Q: What does HISS give for interstitial H near the interface of amorphous Al2O3 on monolayer MoS2 (1.0 Å into the amorphous Al2O3 from interface 1, bonded to 1 O at charge +1, bonded to 1 S at charge -1) (remark: one site in one model; shallow levels aren't counted)?
A: The stable charge state q for all Fermi levels in the gap of the MoS2 monolayer is 1 e.